GaBN2 (P3m1), +0.8% biaxial strain in the (0001) plane; r2SCAN; atomic volume 8.8 Å^3/atom
CsCu3S2 (P-3m1), -1.5% uniaxial strain along [1-100]; PBE; hole effective mass (harmonic mean over directions) 0.728 m₀; strain energy per atom 0.416 meV per atom; axial stress under uniaxial loading (tensile positive) -0.267 GPa